First-principles data

Within RPBE, WSi2 [I4/mmm, no. 139] (remark: not checked against measurements; may not be converged with the cell's size) is found to have a Schottky defect formation energy per formula unit (defects far apart) of 5.16 eV, an antisite pair formation energy (defects far apart) of 8.33 eV and a Si Frenkel pair formation energy (defects far apart) of 7.38 eV.